DFT results

Crystal	Symmetry	Theory	Remark	Energy of mixing from ThAsTe and ThPTe in the P4/nmm structure [meV/atom]
Th₄As₃PTe₄	I-42m	r2SCAN+SOC	doubtful: the cell and its end members may not have kept one structure	2.580